At the HISS level, ZnNiLa2C (space group P4/mmm, No. 123) shows a min. optical phonon freq. at Γ (imag. as negative) of 40.84 1/cm.

At the DFT (r2SCAN) level, Au2RaCl6 (space group Immm, No. 71) shows a min. optical phonon freq. at Γ (imag. as negative) of 10.23 1/cm.

According to DFT (r2SCAN), ZnTa2C (space group R3m, No. 160) has a min. optical phonon freq. at Γ (imag. as negative) of 108.2 1/cm.

At the hybrid DFT (HSE06) level, AlAgNi (space group Cmcm, No. 63) (in the unit cell of NiCuAl) shows a min. optical phonon freq. at Γ (imag. as negative) of 54.34 1/cm.

At the DFT (r2SCAN) level, YSc2In2N5 (space group R-3m) (-0.75% biaxial strain in the (0001) plane) shows a min. optical phonon freq. at Γ (imag. as negative) of 82.55 1/cm, a κ_l,avg (300 K) of 11.01 W m⁻¹ K⁻¹, a basal-plane (⊥ c) lattice thermal conductivity at T = 300 K of 12.87 W m⁻¹ K⁻¹, a c-axis lattice thermal conductivity at 300 K of 7.313 W m⁻¹ K⁻¹ and an orientation-averaged phonon thermal conductivity at 300 K for isotopically pure material of 11.03 W m⁻¹ K⁻¹.

At the DFT (PBEsol) level, Ta2TiC3 (space group Immm, No. 71) (in the unit cell of HfTa2C3) shows a min. optical phonon freq. at Γ (imag. as negative) of 122.1 1/cm.

According to DFT (PBEsol), CsKS (space group P42/mmc) has a min. optical phonon freq. at Γ (imag. as negative) of 47.54 1/cm, a mean high-frequency relative permittivity of 3.460 and a directionally averaged long-wavelength refractive index of 1.860.

At the rVV10 level, ReWSSe3 (space group Pmn21, No. 31) shows a min. optical phonon freq. at Γ (imag. as negative) of 20.85 1/cm.

According to r2SCAN+D3(BJ), Ge2SnS2Se4 (space group P3m1, No. 156) has a min. optical phonon freq. at Γ (imag. as negative) of 19.69 1/cm.

According to DFT (PBEsol), Pt3S (space group Cmcm) has a min. optical phonon freq. at Γ (imag. as negative) of 32.59 1/cm.

At the DFT (r2SCAN) level, Co4Ir (space group I4/m, No. 87) shows a min. optical phonon freq. at Γ (imag. as negative) of 156.2 1/cm.

According to DFT (r2SCAN), Ni4ZrTi2Sb4 (space group I-42m, No. 121) (+3% shear deformation between [100] and [001]) has a min. optical phonon freq. at Γ (imag. as negative) of 103.6 1/cm.